Calculated properties

r2SCAN+SOC predicts that a tungsten substitutional on indium (W_In) in rock-salt InTe (1 in 16) has a mean density of states in a window of roughly ±0.4 eV centred on E_F of 0.407 states/eV per atom.
PBE0 gives Ga2MnS3Te (space group P1, triclinic) a calculated maximum bandgap in the neighbourhood of the Fermi energy of 3.318 eV, a calculated HOMO-LUMO energy gap ΔE_HL of 3.318 eV and a largest single-site spin moment (m_max) of 4.489 Bohr magnetons.
DFT (PBEsol) predicts that a neutral S vacancy in NiCo2S4 (space group Fd-3m) (28-atom cell, from the pure elements) has a defect formation enthalpy ΔH_f of 2.78 eV.
EAM (force field) gives AuNiPd2 (space group R-3m, rhombohedral) (remark: without LO-TO splitting) a top zone-centre optical mode of 235 cm⁻¹.
HSE06 hybrid DFT gives Ga substituting for Hg (next to 3 S and 1 Se) in Hg3S2Se (space group Cm) (1 in 18) a calculated maximum bandgap in the neighbourhood of the Fermi energy of 0.209 eV and a calculated HOMO-LUMO energy gap ΔE_HL of 0.000 eV.
r2SCAN meta-GGA gives a neutral Ti-on-Nb antisite in TiHf2NbC4 (space group R3m) (32-atom cell) an avg. 1NN radial relaxation around the defect (+ outward, − inward) of -0.016 angstrom and a maximum displacement of a host atom from its unrelaxed position of 0.021 angstrom.
WC gives hR24-WB3(10-10) (7.5 Å film) a mean density of states in a window of roughly ±0.2 eV centred on E_F of 0.306 states/eV per atom.
r2SCANh predicts that Zn3Cd3S4Se2 (space group Cm, monoclinic) has a calculated energy band gap of 2.18 eV.
HISS predicts that Mo4V(100) (space group C2/m, monoclinic) (12.6 Å film) (remark: doubtful: it includes the strain energy of another functional's geometry) has a surface formation energy of 3.41 J/m².
HISS gives ZnAgY4(101) (space group P4/mmm, tetragonal) (10.2 Å film) a calculated energy band gap of 0.00 eV.
AM05 gives a phosphorus substitutional on tin (P_Sn) in pyrite-type SnO2 (space group Pa-3, cubic) (1 in 8) a substitution energy E_sub of 1.14 eV.
HSE06 hybrid DFT gives Pt7Cu5 (space group C2/m) a mean density of states in a window of roughly ±0.4 eV centred on E_F of 0.576 states/eV per atom.